First-principles data

Calculations on a Zn atom (bonded to 4 O; 3.37 Å from the defect) at interstitial H (charge -1; as a hydroxyl; nearest metals In at 2.6 Å, Zn at 2.6 Å, Ga at 2.7 Å, In at 2.7 Å and In at 2.7 Å) in amorphous InGaZnO4 with r²SCAN (remark: such values missed their lab check; a learned potential made the glass; metals trap two of the electrons, and in HSE06 such forms are almost never as stable as charge +1) yield a ⁶⁷Zn C_Q of -13.2 MHz and a η_Q of 0.27.